First-principles data

rhombohedral CaPt9Sr2 (space group R-3m) was studied in DFT-r2SCAN, where its reflectance at 450 nm equals 55 %, its reflectance at 550 nm equals 61 %, its reflectance at 633 nm equals 63 % and its reflectance at 650 nm equals 64 %. Within DFT-r2SCAN, Ca3Pt4Ga7 (space group C2/m) is found to have a reflectance at 450 nm of 58 %, a reflectance at 550 nm of 64 %, a reflectance at 633 nm of 66 % and a reflectance at 650 nm of 66 %. Within DFT-r2SCAN, tetragonal MgTaZn2 (space group P4/mmm) is found to have a reflectance at 450 nm of 56 %, a reflectance at 550 nm of 49 %, a reflectance at 633 nm of 50 % and a reflectance at 650 nm of 51 %. monoclinic Al3Ca3Pd (space group C2/m) was studied in DFT-r2SCAN, where its reflectance at 450 nm equals 60 %, its reflectance at 550 nm equals 66 %, its reflectance at 633 nm equals 67 % and its reflectance at 650 nm equals 68 %. tetragonal AuIn2IrLi2Mg2 (space group P-4m2) was studied in DFT-r2SCAN, where its reflectance at 450 nm equals 32 %, its reflectance at 550 nm equals 53 %, its reflectance at 633 nm equals 74 % and its reflectance at 650 nm equals 77 %. monoclinic BeNi2Sc2 (space group C2/c) was studied in DFT-r2SCAN, where its reflectance at 450 nm equals 53 %, its reflectance at 550 nm equals 53 %, its reflectance at 633 nm equals 55 % and its reflectance at 650 nm equals 57 %. La4CuAl (space group P21/m) was studied in DFT-r2SCAN, where its reflectance at 450 nm equals 60 %, its reflectance at 550 nm equals 67 %, its reflectance at 633 nm equals 66 % and its reflectance at 650 nm equals 66 %. Within DFT-r2SCAN, Sc2Rh2Ga3 (space group C2/m) is found to have a reflectance at 450 nm of 45 %, a reflectance at 550 nm of 45 %, a reflectance at 633 nm of 51 % and a reflectance at 650 nm of 53 %. Within DFT-r2SCAN, tetragonal BiPd15Sn4 (space group P4/mmm) is found to have a reflectance at 450 nm of 64 %, a reflectance at 550 nm of 67 %, a reflectance at 633 nm of 67 % and a reflectance at 650 nm of 67 %. Within DFT-r2SCAN, tetragonal CaHfPt2Ti (space group I-4m2) is found to have a reflectance at 450 nm of 37 %, a reflectance at 550 nm of 45 %, a reflectance at 633 nm of 44 % and a reflectance at 650 nm of 44 %. Within DFT-r2SCAN, monoclinic LaMg9Zn3 (space group C2/m) is found to have a reflectance at 450 nm of 75 %, a reflectance at 550 nm of 76 %, a reflectance at 633 nm of 77 % and a reflectance at 650 nm of 77 %. cubic Pa7Te (space group Fm-3m) was studied in DFT-r2SCAN, where its reflectance at 450 nm equals 69 %, its reflectance at 550 nm equals 70 %, its reflectance at 633 nm equals 71 % and its reflectance at 650 nm equals 71 %. Within DFT-r2SCAN, cubic IrSr2 (space group Fm-3m) is found to have a reflectance at 450 nm of 40 %, a reflectance at 550 nm of 32 %, a reflectance at 633 nm of 49 % and a reflectance at 650 nm of 52 %. orthorhombic AgCa6Pt5 (space group Cmmm) was studied in DFT-r2SCAN, where its reflectance at 450 nm equals 56 %, its reflectance at 550 nm equals 67 %, its reflectance at 633 nm equals 74 % and its reflectance at 650 nm equals 75 %. Within DFT-r2SCAN, tetragonal Ge2LaMgSc (space group I-4m2) is found to have a reflectance at 450 nm of 47 %, a reflectance at 550 nm of 46 %, a reflectance at 633 nm of 51 % and a reflectance at 650 nm of 52 %. Within DFT-r2SCAN, orthorhombic In3Nb12Pt (space group Pmmm) is found to have a reflectance at 450 nm of 58 %, a reflectance at 550 nm of 62 %, a reflectance at 633 nm of 64 % and a reflectance at 650 nm of 64 %.